formula & symmetry & theory & result \\
\hline
Mn$_{8}$Ga$_{4}$CN$_{3}$ & P-3m1 & r²SCAN & atomic volume 12 A^3/atom \\
RbSb$_{2}$ & C2/m & r²SCAN+rVV10 & elastic stiffness constant C$_{11}$ 33.6 GPa; elastic stiffness constant C$_{12}$ 7.5 GPa; elastic stiffness constant C$_{13}$ 9.2 GPa; elastic stiffness constant C$_{22}$ 52.0 GPa; elastic stiffness constant C$_{23}$ 11.8 GPa; elastic stiffness constant C$_{33}$ 29.0 GPa \\